First-principles data

| Compound | Space group | Method | Formation enthalpy [eV per atom] | experimental value |
|---|---|---|---|---|
| Y<sub>2</sub>Ni<sub>9</sub>Be<sub>8</sub> | R-3m, No. 166 | r2SCAN | -0.31 | - |
| LiPd<sub>2</sub>P | Fm-3m, No. 225 | r2SCAN | -0.51 | - |
| UMn<sub>2</sub>P<sub>2</sub> | I4/mmm, No. 139 | r2SCAN | -0.80 | - |
| HfSi | Fm-3m, No. 225 | PBE | -0.56 | HfSi (Pnma): formation enthalpy = -34 kcal/mol (298 K, listed as formation energy) |
| zinc-blende ZnTe | - | PBEsol | -0.40 | formation enthalpy = -28.5 kcal/mol (298 K) |
| GdWRu<sub>4</sub>Si<sub>3</sub> | P4/nmm, No. 129 | r2SCAN | -0.64 | - |
| Zr<sub>8</sub>TiO | C2/m, No. 12 | r2SCAN | -0.56 | - |
| MgV2Te2Se | Ama2 | r2SCAN+rVV10 | -0.86 | - |
| LiAcTe<sub>2</sub> | Fm-3m, No. 225 | PBE | -1.22 | - |
| MgBeAl<sub>2</sub> | Cmcm, No. 63 | r2SCAN | 0.03 | - |
| MnTaBr<sub>6</sub> | P-31m, No. 162 | r2SCAN+U | -1.09 | - |
| Na<sub>3</sub>BiMn<sub>2</sub>O<sub>6</sub> | P-1, No. 2 | r2SCAN+U+rVV10 | -1.80 | - |